First-principles data

Formula	Space group	System	Functional	Remark	Result
NaTlMg6Se2S6	#225	-	r2SCAN	-	formation energy -1.3 eV per atom
TlAgTe	#62	(210) surface	r2SCAN+rVV10	perhaps lowered by a distortion	surface energy 0.4 J/m²
CaSn(OH)2S2	#164	-	QSGW with the vertex	-	band gap by QSGW with the vertex 3.27 eV; least direct gap by QSGW with the vertex 3.56 eV
Ag6Zn3Si5Te12	R3	-	r2SCAN	-	bulk modulus 48 GPa